DFT results

compound  case  functional  isotropic ¹¹B hyperfine coupling a [MHz]  axial ¹¹B hyperfine coupling b (A∥ = a + 2b) [MHz]  quadrupole coupling eQVzz/h of ¹¹B [MHz]  net spin on the atom (in its Voronoi cell) [electrons]
zinc-blende BN  nearest-neighbor $\mathrm{Si_{B}}$–$\mathrm{V_{B}}$ pair, charge 0, spin 1, about Cs symmetry, nucleus: B with 4 N at 1.52 to 1.58 Å, 1.52 Å from the atom with the most spin  DD-PBE0 on HSE06 geometries  -9.76  1.41  0.35  -0.007